Crystal	Space group	Case	expt.	Functional	Result
SnMgSb2	I-42d	-	-	PBEsol	lattice constant a 6.544 Å; lattice constant c 12.86 Å; density 4.662 g/cm³; mean distance to the nearest neighbour 2.815 Å
SnTi2HfS8	P3m1	-	-	HSE06+D3	lattice constant a 3.521 Å; lattice constant c 24.09 Å; density 4.170 g/cm³; mean distance to the nearest neighbour 2.478 Å; shortest distance from Hf to its first shell of neighbours 2.511 Å; longest distance from Hf to its first shell of neighbours 2.512 Å
Zn2Pt2La	I4/mmm	-	-	r²SCAN	lattice constant a 4.048 Å; lattice constant c 11.85 Å; density 11.28 g/cm³; mean distance to the nearest neighbour 2.699 Å
CoNbTa2Zr2	C2/m	+1% [001] uniaxial strain	-	r²SCAN	lattice constant a 8.944 Å; lattice constant b 5.563 Å; lattice constant c 5.325 Å; density 10.31 g/cm³; mean distance to the nearest neighbour 2.777 Å; shortest distance from Zr to its first shell of neighbours 3.051 Å
PbMgS2	P3m1	at 2 GPa	-	r²SCAN	lattice constant a 4.013 Å; lattice constant c 7.722 Å; density 4.558 g/cm³; mean distance to the nearest neighbour 2.512 Å; mean distance from the Mg site to its 4 nearest neighbours 2.434 Å
RbGeO	I4/mmm	-	-	r²SCAN	lattice constant a 4.064 Å; lattice constant c 19.27 Å; density 3.633 g/cm³; mean distance to the nearest neighbour 2.141 Å
Mo2NiSi2	C2/m	+2% [001] uniaxial strain	-	r²SCAN	lattice constant a 9.813 Å; lattice constant b 3.459 Å; lattice constant c 9.066 Å; density 7.645 g/cm³; mean distance to the nearest neighbour 2.308 Å; shortest distance from Si to its first shell of neighbours 2.151 Å
C3I3Sb3	R-3c	at 3 GPa	-	HSE06+D3	lattice constant a 9.510 Å; lattice constant c 19.54 Å; density 5.090 g/cm³; mean distance to the nearest neighbour 2.055 Å; mean distance from the Sb site to its 2 nearest neighbours 2.034 Å
Zn3Ti2Hf	P4/mmm	-	-	r²SCAN	lattice constant a 3.177 Å; lattice constant c 9.519 Å; density 8.129 g/cm³; mean distance to the nearest neighbour 2.726 Å
WSeS (tungsten sulfide selenide)	C2/m	-	-	HSE06+D3	lattice constant a 26.36 Å; lattice constant b 3.203 Å; lattice constant c 5.547 Å; density 8.554 g/cm³; mean distance to the nearest neighbour 2.434 Å
Ti2Si2O7	C2/m	+0.75% [010] uniaxial strain	-	PBEsol	lattice constant a 6.313 Å; lattice constant b 8.135 Å; lattice constant c 4.796 Å; density 3.634 g/cm³; mean distance to the nearest neighbour 1.701 Å; shortest distance from Ti to its first shell of neighbours 2.019 Å
hexagonal magnesium diboride	-	-	a = 3.08, c = 3.52 Å, density 2.57 g/cm³	PBEsol	lattice constant a 3.062 Å; lattice constant c 3.506 Å; density 2.679 g/cm³; mean distance to the nearest neighbour 2.009 Å